Relaxed structures from a DFT study of Si on C's site at the 90° Shockley partial in C (Fd-3m)

They can include metastable forms and reference structures, such as a clean host or a free molecule. Learned potentials proposed many of the starting structures, and made any amorphous part.

The defect in the dipole's cell (C575Si, charge -2), relaxed in r2SCAN:
576
Lattice="12.3639 -12.4029 0.0097 13.8274 12.4029 -0.0127 0 0 10.0687" pbc="T T T"
C 12.931 -10.57 0.014
C 14.341 -10.037 0.017
C 9.911 -8.521 0.008
C 14.279 -8.493 0.012
C 11.361 -7.992 0.011
C 15.702 -7.961 0.009
C 11.337 -6.438 0.009
C 15.686 -6.435 0.008
C 12.794 -5.925 0.009
C 12.812 -4.381 0.008
C 17.14 -4.411 0.007
C 14.276 -3.875 0.006
C 18.588 -3.926 0.018
C 5.404 -3.843 0.002
C 9.893 -3.839 0.005
C 18.62 -2.398 0.027
C 9.959 -2.288 0.008
C 14.343 -2.334 0.004
C 2.364 -1.814 0.015
C 11.472 -1.789 0.006
C 2.2 -0.247 0.032
C 11.634 -0.243 0.016
C 0.711 0.263 0.014
C 4.987 0.318 0.047
C 13.116 0.261 0.002
C 13.263 1.807 0.005
C 4.84 1.893 0.007
C 9.008 1.928 0.017
C 19.2 2.221 0.022
C 14.748 2.315 0
C 10.442 2.376 0.006
C 19.258 3.823 0.017
C 10.495 3.901 0.004
C 14.824 3.86 0.002
C 11.942 4.395 0.002
C 16.306 4.367 0.002
C 20.745 4.404 -0.007
C 7.64 5.947 -0.002
C 11.961 5.926 0.002
C 16.324 5.924 0.001
C 9.082 6.436 0.011
C 13.407 6.44 0
C 17.792 6.447 0.002
C 9.075 7.945 0.023
C 13.387 7.98 -0.002
C 17.772 8.012 -0.002
C 10.502 8.461 -0.003
C 14.826 8.505 -0.002
C 14.76 10.051 -0.003
C 20.067 -1.937 0.113
C 8.785 0.445 0.172
C 20.384 -0.456 0.405
C 7.284 0.456 0.84
C 21.9 -0.442 1.083
C 6.955 1.943 1.138
C 7.661 -3.81 1.234
C 7.677 -2.234 1.203
C 9.262 -1.74 1.249
C 18.061 -0.343 1.234
C 15.286 0.239 1.24
C 24.742 0.237 1.246
C 8.336 2.474 1.248
C 5.485 4.459 1.231
C 10.759 -10.595 1.269
C 12.181 -10.055 1.273
C 12.107 -8.506 1.27
C 16.428 -8.47 1.261
C 9.152 -7.991 1.269
C 13.543 -7.983 1.27
C 9.14 -6.429 1.265
C 13.521 -6.441 1.268
C 17.842 -6.439 1.255
C 19.285 -5.956 1.265
C 6.175 -5.924 1.27
C 10.604 -5.914 1.268
C 14.966 -5.926 1.266
C 19.288 -4.456 1.277
C 10.617 -4.36 1.267
C 14.983 -4.394 1.265
C 6.17 -4.342 1.26
C 20.719 -3.968 1.313
C 12.097 -3.858 1.267
C 16.434 -3.897 1.264
C 20.713 -2.471 1.35
C 16.488 -2.364 1.261
C 3.134 -2.32 1.274
C 12.166 -2.314 1.268
C 17.933 -1.89 1.268
C 22.113 -1.942 1.26
C 4.594 -1.76 1.283
C 13.651 -1.81 1.263
C 13.796 -0.264 1.256
C 4.441 -0.198 1.343
C 9.526 -0.19 1.31
C 2.896 0.293 1.304
C 10.98 0.284 1.283
C 19.737 1.627 1.34
C 11.114 1.833 1.269
C 15.448 1.784 1.255
C 2.719 1.855 1.269
Si 21.467 2.179 1.263
C 12.576 2.331 1.265
C 16.965 2.278 1.256
C 4.107 2.403 1.26
C 17.032 3.837 1.26
C 12.646 3.872 1.262
C 8.353 3.959 1.258
C 21.481 3.972 1.258
C 18.522 4.346 1.274
C 9.792 4.425 1.262
C 14.111 4.381 1.26
C 9.804 5.936 1.267
C 14.132 5.925 1.259
C 18.534 5.929 1.264
C 11.241 6.439 1.261
C 15.592 6.443 1.259
C 11.226 7.965 1.26
C 15.571 7.995 1.258
C 12.652 8.49 1.257
C 17.025 8.529 1.258
C 12.594 10.028 1.251
C 14.006 10.564 1.254
C 13.857 12.134 1.253
C 19.485 0.124 1.461
C 7.382 -0.159 2.318
C 6.213 2.47 2.435
C 12.934 -10.57 2.533
C 14.343 -10.035 2.534
C 9.908 -8.523 2.532
C 14.279 -8.494 2.529
C 11.36 -7.994 2.529
C 15.702 -7.968 2.525
C 6.911 -6.438 2.542
C 11.337 -6.44 2.527
C 15.685 -6.443 2.524
C 8.39 -5.911 2.524
C 12.794 -5.926 2.526
C 17.121 -5.939 2.518
C 12.812 -4.382 2.525
C 17.131 -4.429 2.523
C 8.396 -4.335 2.513
C 18.57 -3.963 2.528
C 14.275 -3.875 2.523
C 5.434 -3.814 2.524
C 9.888 -3.832 2.526
C 18.583 -2.479 2.538
C 22.825 -2.407 2.527
C 9.942 -2.278 2.531
C 14.341 -2.335 2.521
C 5.394 -2.219 2.515
C 2.356 -1.816 2.528
C 11.466 -1.785 2.531
C 15.802 -1.838 2.517
C 7.025 -1.697 2.451
C 15.93 -0.29 2.505
C 24.05 -0.307 2.489
C 2.194 -0.246 2.538
C 11.628 -0.243 2.546
C 17.379 0.181 2.481
C 22.531 0.178 2.481
C 0.715 0.263 2.522
C 13.119 0.261 2.53
C 13.266 1.807 2.523
C 4.816 1.942 2.526
C 8.977 1.878 2.516
C 14.751 2.313 2.519
C 23.835 2.315 2.539
C 10.428 2.354 2.524
C 19.254 3.82 2.548
C 10.487 3.891 2.521
C 14.826 3.86 2.519
C 6.207 3.966 2.472
C 11.939 4.389 2.52
C 16.308 4.367 2.519
C 20.745 4.397 2.535
C 7.638 4.454 2.509
C 11.959 5.923 2.519
C 16.327 5.927 2.517
C 7.641 5.953 2.52
C 9.084 6.437 2.53
C 13.405 6.438 2.518
C 17.798 6.453 2.52
C 9.078 7.942 2.544
C 13.386 7.979 2.516
C 17.782 8.028 2.515
C 10.5 8.467 2.523
C 14.823 8.504 2.515
C 14.757 10.049 2.513
C 11.855 10.539 2.509
C 19.967 -1.948 2.648
C 8.833 0.318 2.552
C 17.629 1.738 2.553
C 22.441 1.711 2.639
C 19.187 2.226 2.594
C 5.037 0.445 2.698
C 19.629 -0.465 2.944
C 6.53 0.453 3.376
C 18.13 -0.45 3.616
C 21.947 -0.336 3.749
C 6.858 1.933 3.67
C 10.773 -10.587 3.795
C 12.189 -10.054 3.797
C 12.109 -8.506 3.79
C 16.426 -8.464 3.788
C 9.158 -8.006 3.789
C 13.544 -7.982 3.788
C 9.134 -6.439 3.783
C 13.521 -6.442 3.785
C 17.844 -6.439 3.774
C 6.175 -5.922 3.791
C 10.602 -5.921 3.784
C 14.965 -5.929 3.783
C 19.285 -5.95 3.787
C 10.616 -4.365 3.783
C 14.981 -4.398 3.783
C 19.288 -4.447 3.796
C 6.169 -4.344 3.783
C 20.723 -3.959 3.819
C 12.097 -3.861 3.783
C 16.428 -3.905 3.781
C 7.657 -3.811 3.771
C 16.477 -2.381 3.78
C 3.124 -2.329 3.781
C 12.168 -2.317 3.785
C 7.67 -2.229 3.752
C 17.911 -1.934 3.77
C 22.088 -1.902 3.783
C 4.562 -1.761 3.779
C 13.654 -1.81 3.781
C 9.224 -1.74 3.809
C 13.799 -0.264 3.784
C 4.294 -0.191 3.84
C 15.278 0.239 3.771
C 24.745 0.243 3.758
C 2.847 0.287 3.806
C 10.932 0.292 3.817
C 11.105 1.833 3.788
C 15.439 1.788 3.784
C 2.715 1.859 3.787
C 12.574 2.33 3.781
C 16.944 2.288 3.785
C 21.597 2.286 3.83
C 4.107 2.419 3.786
C 8.301 2.393 3.758
C 17.026 3.843 3.782
C 8.336 3.922 3.767
C 12.646 3.872 3.779
C 21.525 3.857 3.786
C 9.783 4.407 3.778
C 14.111 4.38 3.777
C 18.521 4.352 3.792
C 5.488 4.455 3.752
C 9.798 5.926 3.783
C 14.132 5.924 3.776
C 18.533 5.932 3.783
C 11.24 6.432 3.777
C 15.591 6.441 3.776
C 11.226 7.958 3.776
C 15.569 7.992 3.773
C 12.652 8.489 3.774
C 17.02 8.525 3.773
C 12.595 10.031 3.77
C 14.009 10.565 3.771
C 13.865 12.135 3.763
C 20.71 -2.455 3.853
C 9.377 -0.196 3.857
C 20.119 1.718 3.863
C 20.488 0.173 3.983
C 6.436 -0.177 4.831
C 9.911 -8.522 5.049
C 14.28 -8.492 5.047
C 11.362 -7.992 5.047
C 15.703 -7.96 5.044
C 6.919 -6.457 5.047
C 11.336 -6.44 5.044
C 15.687 -6.435 5.042
C 8.391 -5.923 5.039
C 12.794 -5.926 5.044
C 17.128 -5.929 5.036
C 12.812 -4.382 5.043
C 17.141 -4.41 5.041
C 8.399 -4.348 5.028
C 14.276 -3.875 5.041
C 5.404 -3.843 5.039
C 9.892 -3.842 5.04
C 22.824 -2.426 5.035
C 5.347 -2.289 5.029
C 9.958 -2.289 5.043
C 14.344 -2.333 5.04
C 2.364 -1.814 5.05
C 11.471 -1.79 5.041
C 15.814 -1.836 5.033
C 6.801 -1.723 4.963
C 15.983 -0.296 5.004
C 24.088 -0.289 5.016
C 17.54 0.193 4.964
C 22.636 0.186 4.987
C 13.115 0.261 5.038
C 17.692 1.739 5.012
C 13.261 1.807 5.041
C 4.841 1.893 5.041
C 14.746 2.315 5.038
C 23.814 2.329 5.045
C 6.215 2.45 4.967
C 10.441 2.376 5.04
C 19.268 3.817 5.049
C 10.494 3.901 5.039
C 14.824 3.86 5.038
C 6.203 3.955 5.001
C 7.637 4.443 5.023
C 11.942 4.395 5.037
C 16.306 4.367 5.038
C 20.754 4.357 5.041
C 7.64 5.946 5.032
C 11.961 5.926 5.036
C 16.324 5.924 5.037
C 9.082 6.435 5.045
C 13.407 6.44 5.035
C 17.792 6.446 5.038
C 13.387 7.981 5.033
C 17.772 8.012 5.033
C 10.503 8.46 5.032
C 14.825 8.506 5.032
C 14.76 10.052 5.032
C 11.855 10.54 5.024
C 12.936 -10.568 5.054
C 14.345 -10.036 5.054
C 18.589 -3.925 5.053
C 18.622 -2.397 5.062
C 20.067 -1.936 5.149
C 2.201 -0.247 5.067
C 11.634 -0.244 5.051
C 0.714 0.264 5.051
C 4.987 0.318 5.081
C 22.364 1.764 5.065
C 9.008 1.928 5.051
C 19.25 2.229 5.069
C 9.075 7.944 5.058
C 8.784 0.445 5.207
C 20.394 -0.456 5.442
C 7.283 0.457 5.875
C 21.893 -0.451 6.124
C 7.677 -2.235 6.237
C 6.955 1.943 6.173
C 10.754 -10.587 6.304
C 12.182 -10.052 6.307
C 12.109 -8.505 6.305
C 16.429 -8.469 6.296
C 9.146 -8.024 6.305
C 13.545 -7.981 6.304
C 9.127 -6.447 6.3
C 13.522 -6.44 6.302
C 17.842 -6.439 6.289
C 19.285 -5.956 6.3
C 6.179 -5.934 6.304
C 10.598 -5.925 6.303
C 14.968 -5.925 6.3
C 19.288 -4.457 6.311
C 10.613 -4.366 6.301
C 14.985 -4.392 6.3
C 6.172 -4.345 6.294
C 20.719 -3.969 6.347
C 12.095 -3.861 6.302
C 16.437 -3.894 6.299
C 7.66 -3.812 6.268
C 16.493 -2.358 6.296
C 3.134 -2.32 6.309
C 12.165 -2.315 6.302
C 17.944 -1.881 6.303
C 22.113 -1.948 6.294
C 4.594 -1.759 6.317
C 13.652 -1.81 6.297
C 9.262 -1.74 6.283
C 13.797 -0.264 6.29
C 18.087 -0.321 6.267
C 9.526 -0.19 6.344
C 15.288 0.24 6.274
C 24.742 0.243 6.281
C 2.899 0.293 6.338
C 10.979 0.284 6.317
C 11.113 1.833 6.303
C 15.451 1.783 6.289
C 2.723 1.856 6.303
C 21.537 2.222 6.304
C 12.575 2.331 6.299
C 16.978 2.278 6.29
C 4.109 2.404 6.294
C 8.336 2.474 6.282
C 17.036 3.836 6.294
C 21.492 3.824 6.296
C 12.646 3.872 6.297
C 8.353 3.959 6.292
C 18.53 4.342 6.308
C 9.792 4.425 6.296
C 14.111 4.381 6.295
C 5.485 4.459 6.265
C 9.804 5.935 6.301
C 14.132 5.925 6.294
C 18.537 5.925 6.298
C 11.242 6.439 6.296
C 15.592 6.443 6.293
C 11.227 7.963 6.295
C 15.57 7.995 6.292
C 12.652 8.491 6.291
C 17.025 8.529 6.292
C 12.592 10.031 6.285
C 14.004 10.566 6.288
C 13.858 12.136 6.288
C 20.713 -2.474 6.384
C 4.442 -0.198 6.377
C 19.895 1.696 6.369
C 19.54 0.158 6.499
C 7.381 -0.159 7.352
C 8.395 -4.338 7.545
C 5.394 -2.219 7.548
C 7.025 -1.697 7.484
C 15.937 -0.288 7.536
C 24.039 -0.296 7.513
C 17.392 0.187 7.509
C 22.486 0.192 7.47
C 22.332 1.762 7.517
C 23.804 2.32 7.54
C 6.214 2.47 7.47
C 6.207 3.966 7.507
C 7.638 4.454 7.543
C 13.386 7.979 7.549
C 17.782 8.028 7.548
C 14.823 8.504 7.549
C 14.757 10.049 7.546
C 11.85 10.543 7.54
C 12.938 -10.568 7.562
C 14.346 -10.035 7.566
C 9.906 -8.527 7.559
C 14.28 -8.494 7.562
C 11.36 -7.995 7.561
C 15.703 -7.967 7.559
C 6.918 -6.458 7.561
C 11.335 -6.442 7.56
C 15.686 -6.442 7.558
C 8.389 -5.919 7.554
C 12.794 -5.927 7.56
C 17.122 -5.938 7.552
C 12.812 -4.383 7.559
C 17.132 -4.428 7.557
C 18.571 -3.962 7.562
C 14.276 -3.875 7.557
C 5.434 -3.813 7.556
C 9.886 -3.835 7.559
C 18.586 -2.477 7.571
C 22.824 -2.411 7.558
C 9.942 -2.279 7.564
C 14.343 -2.335 7.555
C 2.356 -1.816 7.562
C 11.465 -1.786 7.565
C 15.806 -1.836 7.55
C 2.195 -0.246 7.571
C 11.627 -0.243 7.58
C 0.718 0.263 7.554
C 8.832 0.318 7.586
C 13.119 0.261 7.564
C 17.655 1.739 7.57
C 13.265 1.807 7.556
C 4.816 1.942 7.56
C 8.977 1.878 7.551
C 19.244 2.235 7.615
C 14.751 2.313 7.55
C 10.427 2.354 7.558
C 19.265 3.816 7.586
C 10.486 3.891 7.555
C 14.826 3.86 7.552
C 11.939 4.389 7.554
C 16.309 4.367 7.552
C 20.754 4.354 7.558
C 11.959 5.922 7.553
C 16.327 5.927 7.551
C 7.641 5.953 7.554
C 9.084 6.436 7.565
C 13.405 6.438 7.551
C 17.799 6.452 7.553
C 9.078 7.94 7.578
C 10.501 8.464 7.557
C 19.969 -1.947 7.681
C 5.037 0.446 7.732
C 19.638 -0.46 7.978
C 6.53 0.453 8.411
C 18.132 -0.449 8.647
C 6.858 1.933 8.705
C 10.772 -10.588 8.806
C 12.189 -10.054 8.813
C 12.109 -8.506 8.819
C 16.426 -8.464 8.823
C 9.158 -8.006 8.819
C 13.544 -7.982 8.821
C 9.134 -6.439 8.815
C 13.521 -6.442 8.819
C 17.844 -6.439 8.809
C 6.175 -5.921 8.813
C 10.602 -5.921 8.817
C 14.965 -5.928 8.817
C 19.285 -5.95 8.822
C 10.616 -4.365 8.816
C 14.982 -4.398 8.817
C 19.288 -4.447 8.83
C 6.17 -4.343 8.809
C 12.097 -3.861 8.817
C 16.429 -3.904 8.815
C 7.657 -3.811 8.802
C 16.478 -2.38 8.813
C 3.124 -2.329 8.815
C 12.168 -2.317 8.818
C 7.67 -2.229 8.785
C 17.913 -1.932 8.802
C 22.087 -1.904 8.807
C 4.562 -1.761 8.812
C 13.654 -1.81 8.814
C 9.224 -1.74 8.843
C 13.799 -0.264 8.816
C 21.943 -0.34 8.76
C 15.28 0.24 8.801
C 24.745 0.241 8.782
C 2.847 0.287 8.84
C 11.105 1.833 8.822
C 15.441 1.788 8.81
C 2.715 1.859 8.82
C 12.575 2.33 8.815
C 16.947 2.287 8.806
C 21.597 2.285 8.787
C 4.107 2.419 8.821
C 8.301 2.393 8.793
C 17.027 3.843 8.812
C 8.336 3.922 8.801
C 12.646 3.872 8.813
C 21.526 3.857 8.811
C 9.783 4.407 8.813
C 14.111 4.38 8.811
C 18.522 4.353 8.825
C 5.488 4.455 8.786
C 9.798 5.926 8.818
C 14.132 5.924 8.81
C 18.533 5.932 8.814
C 11.24 6.432 8.812
C 15.591 6.441 8.809
C 11.226 7.957 8.81
C 15.569 7.992 8.807
C 12.652 8.489 8.806
C 17.02 8.525 8.806
C 12.595 10.03 8.801
C 14.009 10.565 8.802
C 13.865 12.134 8.791
C 20.723 -3.96 8.853
C 20.71 -2.457 8.885
C 4.294 -0.191 8.874
C 9.378 -0.196 8.891
C 10.932 0.292 8.851
C 20.117 1.719 8.884
C 20.488 0.173 9.02
C 6.436 -0.177 9.865
C 22.465 1.7 9.948
C 6.802 -1.723 9.996
C 15.98 -0.297 10.035
C 24.098 -0.306 10.038
C 17.526 0.188 9.995
C 22.661 0.16 9.977
C 17.669 1.737 10.032
C 23.843 2.321 10.046
C 6.215 2.45 10.002
C 6.203 3.955 10.035
C 6.911 -6.435 10.065
C 8.392 -5.915 10.069
C 17.128 -5.929 10.07
C 8.4 -4.344 10.061
C 22.824 -2.423 10.067
C 5.347 -2.289 10.062
C 15.811 -1.838 10.066
C 7.637 4.444 10.058
C 11.86 10.534 10.055
